DFT results

* (001)-oriented HfMoNi₆ surface [Pmm2, orthorhombic]: r2SCAN meta-GGA (remark: on the second side of (001), next to Hf and Ni) H₂ dissociated-state energy with the fragments next to each other (r2SCAN meta-GGA) -1.45 eV